Calculated properties

Q: What does r2SCAN+rVV10 on rescaled rev-vdW-DF2 geometries give for one chlorine atom incorporated on the tantalum sublattice of TaSi<sub>2</sub> at 0.8 Å below the silicon-terminated (10-12) face (Cl relaxes off the site) (remark: the same calculation in rev-vdW-DF2 missed its lab check on pure metals; metastable, as the impurity lies over 1 eV lower away from the site)?
A: The substitutional formation energy E<sub>f</sub> (μ_Cl from gaseous HCl minus 1/2 H<sub>2</sub>, μ_Ta from bulk solid Ta) is 2.02 eV and the impurity segregation energy, E(this site) − E(same site type 4.2 Å deep) is -3.99 eV.

Q: What does RPBE on rescaled rev-vdW-DF2 geometries give for a single Hf-for-Rh substitution 0.8 Å deep in Si-terminated RhSi(011) (MnP prototype) (axes b < a < c) (remark: the same calculation in rev-vdW-DF2 missed its lab check on pure metals; metastable, as a structure with a displaced host atom lies lower)?
A: The Hf_Rh defect formation energy with chemical potentials from solid Hf and solid Rh is 1.49 eV and the impurity segregation energy, E(this site) − E(same site type 3.3 Å deep) is 0.34 eV.

Q: What does RPBE on rescaled rev-vdW-DF2 geometries give for one F atom filling a single Al vacancy 4.2 Å beneath the Al/Ru-terminated (110) facet of RuAl (remark: the same calculation in rev-vdW-DF2 missed its lab check on pure metals)?
A: The substitutional formation energy E<sub>f</sub> (μ_F from gaseous HF minus 1/2 H<sub>2</sub>, μ_Al from bulk solid Al) is 6.01 eV.

Q: What does r2SCAN give for Sn-for-Ta substitution in amorphous Ta<sub>50</sub>C<sub>25</sub>N<sub>25</sub> (mean over sites) (remark: not checked against measurements; a learned potential made the glass)?
A: The ΔE<sub>sub</sub>, reference: bulk Sn, bulk Ta is 3.66 eV.

Task: estimate the RPBE on rescaled rev-vdW-DF2 geometries result for Ge in place of one Si atom 4.9 Å below the Ni/Si-terminated NiSi(111) surface (axes b < a < c) (remark: the same calculation in rev-vdW-DF2 missed its lab check on pure metals).
Answer: Ge_Si defect formation energy with chemical potentials from solid Ge and solid Si 0.49 eV

Task: estimate the RPBE on rescaled rev-vdW-DF2 geometries result for Ge in place of one Ru atom 0.2 Å below the Ru/Si-terminated CsCl-type RuSi(110) surface (remark: the same calculation in rev-vdW-DF2 missed its lab check on pure metals).
Answer: Ge_Ru defect formation energy with chemical potentials from solid Ge and solid Ru 1.65 eV and impurity segregation energy, E(this site) − E(same site type 4.2 Å deep) -2.38 eV

Q: What does r2SCAN+rVV10 on rescaled rev-vdW-DF2 geometries give for Cu in place of one Ta atom 3.3 Å below the N-terminated ε-TaN(10-11) surface (remark: the same calculation in rev-vdW-DF2 missed its lab check on pure metals)?
A: The Cu_Ta defect formation energy with chemical potentials from solid Cu and solid Ta is 3.93 eV.

Q: What does RPBE on rescaled rev-vdW-DF2 geometries give for substitutional W at the Al site 2.7 Å below the Al-terminated γ-TiAl(110) surface (indices of the four-atom cell) (remark: the same calculation in rev-vdW-DF2 missed its lab check on pure metals)?
A: The W_Al defect formation energy with chemical potentials from solid W and solid Al is 0.98 eV and the impurity segregation energy, E(this site) − E(same site type 5.5 Å deep) is 0.08 eV.

Q: What does RPBE on rescaled rev-vdW-DF2 geometries give for the Rh(110) slab with a single Ni-for-Rh substitution at 1.2 Å depth (remark: the same calculation in rev-vdW-DF2 missed its lab check on pure metals)?
A: The ΔE<sub>subst</sub> with ferromagnetic Ni(s) as source and Rh(s) as sink is 0.14 eV and the impurity segregation energy, E(this site) − E(same site type 5.2 Å deep) is 0.02 eV.

Task: estimate the RPBE on rescaled rev-vdW-DF2 geometries result for Ni(100) (FM state) with Ti on one Ni site 1.7 Å deep (remark: the same calculation in rev-vdW-DF2 missed its lab check on pure metals).
Answer: Ti-for-Ni substitutional energy E<sub>subst</sub> (reference states: pure solid Ti, pure ferromagnetic solid Ni) -1.57 eV and impurity segregation energy, E(this site) − E(same site type 5.2 Å deep) -0.15 eV

Task: estimate the rev-vdW-DF2 result for one Br atom filling a single Al vacancy 2.2 Å beneath the Al/Rh-terminated (110) facet of RhAl (remark: this method missed its lab check on pure metals).
Answer: substitutional formation energy E<sub>f</sub> (μ_Br from gaseous HBr minus 1/2 H<sub>2</sub>, μ_Al from bulk solid Al) 5.27 eV and impurity segregation energy, E(this site) − E(same site type 4.3 Å deep) -0.58 eV

Task: estimate the r2SCAN+rVV10 on rescaled rev-vdW-DF2 geometries result for the Ru(0001) slab with a single Sn-for-Ru substitution at 4.2 Å depth (remark: the same calculation in rev-vdW-DF2 missed its lab check on pure metals).
Answer: E<sub>sub</sub> (Sn replacing Ru, solid α-Sn and solid Ru references) 0.73 eV